Computed values

compound; system; method; remark; lowest optical phonon frequency at Γ (imaginary shown as negative) [cm⁻¹]
Cu3Au-type MnNi3; +0.8% biaxial strain in the (001) plane; HSE12s; doubtful: the cell isn't fully relaxed; 184.4